Computed values

Calculations on Al3Co6TaNiTi (space group Pmm2) with MACE-MPA-0 (machine-learned potential) (remark: doubtful: the cell and its end members may not have kept one structure) yield an energy of mixing from Ti2TaCo6Al3 and Ni2TaCo6Al3 in the Pmm2 structure of -34.19 meV/atom.